First-principles data

formula, system, functional, remark, ¹¹⁵In NQCC (C_Q) [MHz]
a-InGaZnO4 at a low density of 5.24 g/cm³, "In atom (bonded to 5 O at 2.05 to 2.35 Å), defect-free, quenched sample 3", r2SCAN with semicore states, "such values missed their lab check, which had only other elements; a learned potential made the glass", 121